DFT results

Task: estimate the r²SCAN result for OsSeS (Pca21).
Answer: calculated band gap 0.0 eV

Q: What does r²SCAN+rVV10 give for tetragonal Rb2TlInSe4 (I-42m)?
A: The energy given off on taking up O2 is 3.70 eV per molecule and the mass that the first step takes up as O2 is 3.0 %.

Q: What does HSE give for Ca2MgWO6 (I4/m)?
A: The calculated band gap is 4.8 eV.

Q: What does r²SCAN give for orthorhombic zinc germanium dinitride (Pna21)?
A: The density is 6.07 g/cm³, the energy above competing phases is -229 meV/atom and the cohesive energy is 4.07 eV/atom.

Q: What does r²SCAN give for trigonal Sr3Cu2H9 (P-3m1)?
A: The lowest optical vibration at Γ is -256 cm⁻¹ and the highest vibration at Γ, without the longitudinal shift is 1344 cm⁻¹.

Q: What does r²SCAN+rVV10 give for monoclinic CaGeSe2 (Pm)?
A: The energy of formation is -1.3 eV/atom.

Task: estimate the r²SCAN result for tetragonal BaIr4Ge4 (I4/m).
Answer: energy of formation -0.4 eV/atom

Q: What does LDA give for cubic Rh2As (Fm-3m) (compare: elements)?
A: The volume in LDA is 14.83 Å³ per atom and the formation energy in LDA is -0.460 eV per atom.